First-principles data

r2SCAN meta-GGA run on TaAl₃ (tantalum trialuminide) (Cmmm), point defect Hf_{Ta}, substitution level 1/9 finished: density of states within about 0.4 eV of the Fermi level = 0.445 states/eV per atom
rev-vdW-DF2 run on 1T-platinum(IV) selenide (P3̄m1), point defect Cr_{Pt}, +1.5% biaxial strain in the (0001) plane, 1/9 doping finished: density of states within about 0.4 eV of the Fermi level = 0.258 states/eV per atom, spin polarisation near the Fermi level = 4.73 %, net spin moment of the cell = 2.891 μB, largest spin moment on one atom = 2.768 μB
r2SCAN meta-GGA run on ZrTa₄C₅ (R3̄m) finished: density of states within about 0.4 eV of the Fermi level = 0.275 states/eV per atom
DFT (PBEsol) run on Ni₂Ge (dinickel germanide) (Pnma), point defect Si_{Ge}, 25% Si doping finished: density of states within about 0.4 eV of the Fermi level = 0.470 states/eV per atom
PBE+D3(BJ) run on W₃HfS₈ (P6̄m2) finished: density of states within about 0.4 eV of the Fermi level = 0.108 states/eV per atom
DFT (PBEsol) run on MnZnS₂ (P4/mmm) finished: density of states within about 0.4 eV of the Fermi level = 0.338 states/eV per atom, spin polarisation near the Fermi level = -14.23 %, largest spin moment on one atom = 3.872 μB
r2SCAN meta-GGA run on Ti₂HfMoC₄ (P2/m), point defect V_{C}⁰ (next to 1 Hf, 2 Mo and 3 Ti), 32-atom supercell finished: density of states within about 0.4 eV of the Fermi level = 0.293 states/eV per atom
r²SCAN+rVV10 run on L12-ordered NiPt₃, point defect Mn_{Ni}, substitution level 1/8 finished: density of states within about 0.4 eV of the Fermi level = 1.111 states/eV per atom, spin polarisation near the Fermi level = -35.30 %, largest spin moment on one atom = 3.970 μB
DFT (PBEsol) run on Si₆C₅Ge (Pmm2), point defect C_{Si}⁰ (site 2 of 4), 48-atom supercell finished: density of states within about 0.4 eV of the Fermi level = 0.074 states/eV per atom
DFT (PBE) run on Ti₃Sb (Pm3̄n), point defect P_{Sb}, 12.5% P doping finished: density of states within about 0.4 eV of the Fermi level = 1.433 states/eV per atom
WC run on Ti3CN2 (P-3m1), B substituting for N, 25% B finished: density of states within about 0.4 eV of the Fermi level = 0.348 states/eV per atom
DFT (PBE) run on Hf₃NbO₈ (Pmm2), point defect Hfᵢ⁰, 24-atom supercell (remark: doubtful: the average over energy may be far from the value at the Fermi level itself, and can even change the other way) finished: density of states within about 0.4 eV of the Fermi level = 0.265 states/eV per atom
DFT (PBE) run on Ta2NbGe6 (C222), Al substituting for Ge (next to 5 Ge, 3 Nb and 2 Ta), 1 in 24 finished: density of states within about 0.4 eV of the Fermi level = 0.344 states/eV per atom
DFT (PBEsol) run on TaS₂ (tantalum disulphide), point defect Nb_{Ta} in a sheet, 25% Nb doping finished: density of states within about 0.4 eV of the Fermi level = 0.449 states/eV per atom
vdW-DF-cx run on Ti3MoAl8 (Imm2), neutral Ti-on-Al antisite (site 1 of 8), 24-atom cell finished: density of states within about 0.4 eV of the Fermi level = 0.580 states/eV per atom
DFT-LDA run on VNbS4 (P-6m2), W substituting for Nb, 1 in 4 finished: density of states within about 0.4 eV of the Fermi level = 0.591 states/eV per atom, spin polarisation near the Fermi level = -10.96 %, net spin moment of the cell = 2.987 μB, largest spin moment on one atom = 0.633 μB
DFT (PBE) run on A15 Nb3Os (Pm-3n), neutral Nb vacancy, 32-atom cell finished: density of states within about 0.4 eV of the Fermi level = 0.784 states/eV per atom
LAK run on Nb₂VCN₂ (I4/mmm), point defect v_{Nb}⁰, 30-atom supercell finished: density of states within about 0.4 eV of the Fermi level = 0.388 states/eV per atom
GFN1-xTB (tight binding) run on Ge₃C (P6̄m2), point defect V_{Ge}⁰ (site 3 of 3), 32-atom supercell finished: density of states within about 0.4 eV of the Fermi level = 0.278 states/eV per atom
r2SCAN meta-GGA run on Mg14SiBi (Amm2) finished: density of states within about 0.4 eV of the Fermi level = 0.426 states/eV per atom
DFT (PBEsol) run on NiIn₂ (I4/mcm) finished: density of states within about 0.4 eV of the Fermi level = 0.488 states/eV per atom
GFN1-xTB (tight binding) run on NbWSe₄ (P6̄m2), point defect Nb_{W}⁰, 24-atom supercell finished: density of states within about 0.4 eV of the Fermi level = 0.733 states/eV per atom
DFT (PBEsol) run on CuCoMnNi (P4mm) finished: density of states within about 0.4 eV of the Fermi level = 1.016 states/eV per atom, spin polarisation near the Fermi level = 14.66 %, largest spin moment on one atom = 2.449 μB
revTPSS run on TaPbSe₂ (P6̄m2) (remark: doubtful) finished: density of states within about 0.4 eV of the Fermi level = 0.386 states/eV per atom